Computed values

## Mo(CH2CHCHCH2)3(ads) → Mo(CH2CHCHCH2)2(CH2CHCCH2)(ads) + H(ads) on the Mo(110) surface
optB88-vdW//rev-vdW-DF2 results
remark: the same calculation in rev-vdW-DF2 missed its lab check; the barrier may be far too high, as the path may not begin at the reactant's lowest pose
E_a from the adsorbed reactant: 0.90 eV

## CH3C(CH)CH* → CH3C(C)CH* + H* on Al/Cu-terminated θ-CuAl2(101)
rev-vdW-DF2 results
remark: this method missed its lab check; the surface itself rearranges
E_a from the adsorbed reactant: 1.23 eV